{"compound": "PbBi2Te4", "system": "ultrathin sheet", "method": "GGA-PBEsol", "average nearest-neighbor distance [angstrom]": 3.107, "z_max − z_min of the atomic positions [angstrom]": 11.26, "lattice parameter along the a axis [angstrom]": 4.392, "⟨d⟩ from the Pb site to its 6 NNs [angstrom]": 3.193}